HSE06@PBE run on AsCa4O3Rb (space group P-6m2), ε_[0001] = -1.6%, uniaxial finished: computed band gap = 2.09 eV
GW (G0W0@PBE) run on cubic BaCl2, ε_[001] = +0.75%, uniaxial finished: computed band gap = 7.65 eV
HSE06@PBE run on ZnF2 (space group Pbcn) finished: computed band gap = 6.19 eV; vs lab value: ZnF2 (P42/mnm): band gap = 7.0 eV
HSE06@PBE run on calcite-type AlBO3 finished: computed band gap = 7.90 eV
RPBE run on MoNa2O6Re (space group R-3), +3.6% [1-100]/[0001] shear strain finished: computed band gap = 0.00 eV
PBE0 run on Al2CS (space group R3m) finished: computed band gap = 2.35 eV
B3PW91 run on zinc-blende GaN (space group F-43m) finished: computed band gap = 2.99 eV; vs lab value: band gap = 3.3 eV (cubic)
DFT (PBE) run on O4SiTi (space group P63mc), +1% equibiaxial strain in (0001), other strain components zero finished: computed band gap = 3.80 eV
DFT (PBEsol) run on MgZnSe2 (space group P3m1), +1.6% biaxial strain in the (0001) plane, other dimensions held finished: computed band gap = 1.46 eV
DFT (PBE) run on C4NbW3 (space group P4/mmm) finished: computed band gap = 0.00 eV
r2SCAN meta-GGA run on Ba2O6SnTi (space group Fm-3m) finished: computed band gap = 3.41 eV
DFT (PBEsol) run on Ag3Cu3Sn2 (space group Pm), +2% biaxial strain parallel to (100) finished: computed band gap = 0.00 eV
AM05 run on NbO6Sr2Ti (space group P4/mmm) finished: computed band gap = 0.00 eV
revPBE run on Fe2RhAl (space group P4/mmm) finished: computed band gap = 0.00 eV
DFT (PBEsol) run on Hf2W (space group Cmmm), ε_[010] = +1.2%, uniaxial finished: computed band gap = 0.00 eV
DFT (PBEsol) run on ordered Ge0.75Si0.25C (space group P3m1) finished: computed band gap = 1.20 eV